orthorhombic zinc metasilicate (Imm2), starting from the monoclinic Cm structure by RPBE (remark: doubtful: it includes the strain energy of another functional's geometry) -> E_f -1.83 eV atom⁻¹ [experiment: ZnSiO3 (phase not stated): formation enthalpy = -1260 kJ/mol (298 K)]
orthorhombic ScAgSe2 (P212121) by r2SCAN meta-GGA -> E_f -1.27 eV atom⁻¹
hexagonal tricopper silicide (P-6m2) by DFT (PBEsol) -> E_f 0.04 eV atom⁻¹ [experiment: Cu3Si (phase not stated): formation enthalpy = -13.6 kJ/mol]
rhombohedral lithium bismuthate (R-3) by SevenNet-0+D3(BJ) (machine-learned potential) -> E_f -1.31 eV atom⁻¹
TaNbP2 (Pc), Pc order with 38% unlike pairs by PET-OMAD-S (machine-learned potential) -> E_f -1.07 eV atom⁻¹
monoclinic PbZn3Se2Te2 (Pm) by DFT (PBEsol) -> E_f -0.39 eV atom⁻¹
trigonal GaB3N3P (P3m1) by SevenNet-0 (machine-learned potential) (remark: doubtful: it includes the strain energy of another functional's geometry) -> E_f -0.03 eV atom⁻¹
tetragonal LuAg2 (I4/mmm) by DFT (PBE) -> E_f -0.32 eV atom⁻¹
monoclinic InGaAs2 (C2), C2 atomic arrangement by PET-OMAD-S (machine-learned potential) -> E_f -0.24 eV atom⁻¹
B6Sb (R-3m) by RPBE+D3 -> E_f -0.01 eV atom⁻¹
tetragonal Mn2PtPd (P4/mmm) by DFT-LDA (remark: not the ground state; doubtful: it includes the strain energy of another functional's geometry) -> E_f 0.08 eV atom⁻¹
monoclinic Sr2HfSnO6 (C2/m) by r2SCAN meta-GGA -> E_f -3.08 eV atom⁻¹